Within GGA-PBE, orthorhombic tantalum tungsten molybdenum arsenide TaWMo2As4 [Pmm2] is found to have a formation enthalpy of -0.20 eV atom⁻¹.